{"compound": "HfZr3Se12", "space_group": "#8", "method": "rev-vdW-DF2", "remark": "doubtful: it includes the strain energy of another functional's geometry", "formation energy from the elements [eV atom⁻¹]": -1.06}
{"compound": "CrAg3S4", "space_group": "#121", "method": "vdW-DF-C09", "density of states within about 0.4 eV of the Fermi energy [states/eV per atom]": 0.336, "spin polarisation of the electronic states near the Fermi level [%]": 67.96, "maximum atom-resolved spin moment [μ_B]": 1.170}
{"compound": "Zr2PdSi2", "space_group": "#71", "system": "neutral antisite Pd on the Si sublattice, 35-atom cell, from the pure elements", "method": "HSE06", "remark": "doubtful: it includes the strain energy of another functional's geometry", "defect formation energy [eV]": 1.23}
{"compound": "Bi2SSe2", "system": "neutral Se vacancy (3-fold site) in a sheet, 35-atom cell, from the pure elements", "method": "GAM", "remark": "doubtful: it includes the strain energy of another functional's geometry", "defect formation energy [eV]": 1.18}
{"compound": "PtPd2Au", "space_group": "R-3m", "method": "r2SCAN", "volume per atom [Å³ per atom]": 15.6}
{"compound": "Sc2AuAg3", "space_group": "#99", "system": "substitutional Ga impurity at the Au site, 1 in 4", "method": "PBEsol", "density of states within about 0.4 eV of the Fermi energy [states/eV per atom]": 0.338}
{"compound": "copper(II) aluminate", "space_group": "#141", "system": "substitutional Be impurity at the Al site, 1 in 8", "method": "HSE06", "density of states within about 0.4 eV of the Fermi energy [states/eV per atom]": 0.108, "spin polarisation of the electronic states near the Fermi level [%]": -86.48, "net spin magnetic moment per cell [μ_B]": 5, "maximum atom-resolved spin moment [μ_B]": 0.896}
{"compound": "Sr2MoWO6", "space_group": "C2/m", "method": "PBEsol", "volume per atom [Å³ per atom]": 12.4}
{"compound": "BaSn2Te3", "space_group": "Pmc21", "system": "(110) surface, 8.2 Å film", "method": "BEEF-vdW", "calculated band gap [eV]": 1.10}
{"compound": "FeCoAl2", "space_group": "#123", "system": "substitutional Zn impurity at the Co site, 1 in 8", "method": "r2SCAN", "remark": "doubtful", "density of states within about 0.4 eV of the Fermi energy [states/eV per atom]": 0.480, "spin polarisation of the electronic states near the Fermi level [%]": -42.92, "net spin magnetic moment per cell [μ_B]": 4.13, "maximum atom-resolved spin moment [μ_B]": 1.414}
{"compound": "RhNbO4", "system": "(001) film, about 13 Å thick (on the ordered crystal's own axes), with S for the outermost O", "method": "r2SCAN", "calculated lowest direct bandgap [eV]": 0.556}
{"compound": "La6SnO12", "space_group": "R-3", "system": "neutral La interstitial, 38-atom cell", "method": "N12", "density of states within about 0.4 eV of the Fermi energy [states/eV per atom]": 0.827}